Calculated properties

AlB2P3 in P3m1, at 7.5 GPa
functional: PET-MAD-S 1.6 (machine-learned potential)
V/N: 13 A^3/atom